formula	symmetry	case	theory	remark	result
MgRh3Sc3Zn2	Amm2, orthorhombic	-	DFT-r2SCAN	-	electronic density of states near the Fermi level (within about 0.2 eV) 0.584 states/eV per atom
Al5Co4W	P4/mmm, tetragonal	-	WC	-	electronic density of states near the Fermi level (within about 0.2 eV) 0.614 states/eV per atom
CoCu2Hf2IrSc2	P-4m2, tetragonal	+3% (100) biaxial strain	DFT-r2SCAN	-	electronic density of states near the Fermi level (within about 0.2 eV) 0.689 states/eV per atom; strain energy 18.84 meV atom⁻¹; average in-plane normal stress (+ tensile, − compressive) 5.846 GPa
AlFeSi2	Cmcm, orthorhombic	[001] axis strained uniaxially by +1.5%	DFT-r2SCAN	-	electronic density of states near the Fermi level (within about 0.2 eV) 0.335 states/eV per atom; strain energy 2.105 meV atom⁻¹; longitudinal stress in uniaxial tension (+) or compression (−) 3.667 GPa
Ce2HfN2S2	I4/mmm	-	DFT-r2SCAN	-	electronic density of states near the Fermi level (within about 0.2 eV) 0.842 states/eV per atom; spin polarisation near the Fermi level 99.46 %; maximum local spin moment 0.960 Bohr magnetons
Mn2Mo3V4	P-3m1, trigonal	at 8 GPa	MS1	-	electronic density of states near the Fermi level (within about 0.2 eV) 0.478 states/eV per atom
PtS2SnTe2	P2/m, monoclinic	lattice fixed to that of TiPtS2Te2	r2SCAN+D3(BJ)	-	electronic density of states near the Fermi level (within about 0.2 eV) 0.250 states/eV per atom
CoRh4Zr5	P4/mmm, tetragonal	lattice fixed to that of Ti5Rh4Co	DFT-PBEsol	-	electronic density of states near the Fermi level (within about 0.2 eV) 0.850 states/eV per atom
AuCuPtSc	Pmmm, orthorhombic	lattice fixed to that of ScPtNiCu	PBEsol+SOC	-	electronic density of states near the Fermi level (within about 0.2 eV) 0.579 states/eV per atom
Ba4AsS3	Pm-3m	+3.6% biaxial strain in the (111) plane	TASK	-	electronic density of states near the Fermi level (within about 0.2 eV) 0.584 states/eV per atom
rock salt cadmium(II) telluride	-	+1.5% biaxial strain in (110), no Poisson relaxation	SCAN	-	electronic density of states near the Fermi level (within about 0.2 eV) 0.453 states/eV per atom; average electron speed at the Fermi level 5.216 10⁵ m/s; strain energy 3.245 meV atom⁻¹; average in-plane normal stress (+ tensile, − compressive) 1.702 GPa
C2Mo3	P4/mbm, tetragonal	-	r2SCAN+rVV10	-	electronic density of states near the Fermi level (within about 0.2 eV) 0.615 states/eV per atom
CaCuO2	Cmmm	-	DFT-PBEsol	-	electronic density of states near the Fermi level (within about 0.2 eV) 0.271 states/eV per atom
O2Sc6TiZr	Cm, monoclinic	lattice fixed to that of Sc6HfZrO2	DFT-PBEsol	-	electronic density of states near the Fermi level (within about 0.2 eV) 1.183 states/eV per atom; arithmetic mean of the Voigt and Reuss shear moduli 48.06 GPa; Hill Young's modulus EH 121.1 GPa; ν (Hill average) 0.260; longitudinal wave velocity of the polycrystalline aggregate 6.091 km/s; polycrystalline shear wave velocity 3.471 km/s
Ag2Ca3N2Rh2Sr	Fmmm, orthorhombic	-	DFT-HSE06	-	electronic density of states near the Fermi level (within about 0.2 eV) 0.337 states/eV per atom; arithmetic mean of the Voigt and Reuss shear moduli 39.90 GPa; Hill Young's modulus EH 101.5 GPa; ν (Hill average) 0.272; longitudinal wave velocity of the polycrystalline aggregate 4.851 km/s; polycrystalline shear wave velocity 2.714 km/s
AlTiZn	P63/mmc, hexagonal	-	LDA (VWN)	doubtful	electronic density of states near the Fermi level (within about 0.2 eV) 0.524 states/eV per atom
orthorhombic Ag3Sn	-	-	AM05	-	electronic density of states near the Fermi level (within about 0.2 eV) 0.286 states/eV per atom
GeIr2Ru	Fm-3m, cubic	-	DFT-r2SCAN	-	electronic density of states near the Fermi level (within about 0.2 eV) 0.875 states/eV per atom; average electron speed at the Fermi level 3.786 10⁵ m/s; spin polarisation near the Fermi level -41.27 %; maximum local spin moment 1.658 Bohr magnetons
Ge2NiRuSr	I-4m2, tetragonal	-0.8% (100) biaxial strain	DFT-PBEsol	-	electronic density of states near the Fermi level (within about 0.2 eV) 0.389 states/eV per atom; strain energy 1.197 meV atom⁻¹; average in-plane normal stress (+ tensile, − compressive) -1.238 GPa
BaCuSO	Pmmm	-0.75% uniaxial strain along [001]	DFT-HSE06	-	electronic density of states near the Fermi level (within about 0.2 eV) 0.200 states/eV per atom; average electron speed at the Fermi level 7.345 10⁵ m/s; strain energy 0.185 meV atom⁻¹; longitudinal stress in uniaxial tension (+) or compression (−) -0.360 GPa
Sc2Ti3N4	P-3m1	on the lattice of Sc2Zr3N4	DFT (LDA)	doubtful	electronic density of states near the Fermi level (within about 0.2 eV) 0.531 states/eV per atom
GeNbZr	P4/nmm, tetragonal	-	DFT-HSE06	-	electronic density of states near the Fermi level (within about 0.2 eV) 0.331 states/eV per atom
AsPdSr	P-6m2, hexagonal	lattice fixed to that of BaPdAs	DFT-HSE06	-	electronic density of states near the Fermi level (within about 0.2 eV) 0.371 states/eV per atom; average electron speed at the Fermi level 7.580 10⁵ m/s
MnPSr	P4/nmm, tetragonal	-	DFT (LDA)	-	electronic density of states near the Fermi level (within about 0.2 eV) 0.788 states/eV per atom; spin polarisation near the Fermi level -43.73 %; maximum local spin moment 1.293 Bohr magnetons; spin-orbit-induced magnetic anisotropy energy (positive for an easy axis) 0.092 meV atom⁻¹; magnetocrystalline anisotropy constant K (K > 0 for an easy axis) 0.712 MJ/m³; local orbital moment on the most magnetic species 0.026 Bohr magnetons
Hf4MoPb2W	P4/mmm, tetragonal	-	DFT-PBEsol	-	electronic density of states near the Fermi level (within about 0.2 eV) 0.521 states/eV per atom
As4Hf2Ta3	Cm, monoclinic	-	DFT-r2SCAN	-	electronic density of states near the Fermi level (within about 0.2 eV) 0.409 states/eV per atom
AlGa2	I4/mmm, tetragonal	-	DFT-HSE06	-	electronic density of states near the Fermi level (within about 0.2 eV) 0.331 states/eV per atom; average electron speed at the Fermi level 13.81 10⁵ m/s
BaCrS2	P4/nmm, tetragonal	-	DFT (LDA)	-	electronic density of states near the Fermi level (within about 0.2 eV) 0.327 states/eV per atom; spin polarisation near the Fermi level -4.20 %; maximum local spin moment 2.861 Bohr magnetons
BiF6Ti	R-3, rhombohedral	-	SCAN+rVV10	-	electronic density of states near the Fermi level (within about 0.2 eV) 0.643 states/eV per atom; spin polarisation near the Fermi level 100 %; maximum local spin moment 0.894 Bohr magnetons
AlNaNi2Se4	I-42m, tetragonal	-	WC	-	electronic density of states near the Fermi level (within about 0.2 eV) 0.358 states/eV per atom
SrCaPd2Al4Si2	C2	-	optB88-vdW	-	electronic density of states near the Fermi level (within about 0.2 eV) 0.280 states/eV per atom
MnP-type zirconium monotelluride	-	at 2 GPa	MS-PBEl	-	electronic density of states near the Fermi level (within about 0.2 eV) 0.392 states/eV per atom